Ir(cyclo[CCH2CH2CHCHCH2CH2CH])(MeCp) adsorbed on Ir(100); RPBE//rev-vdW-DF2 (remark: the same calculation in rev-vdW-DF2 missed its lab check; an adsorbate's ring lies on the surface, and has nearly left its metal); formation energy (against Ir(s), CH4(g) and H2(g)) 15.46 eV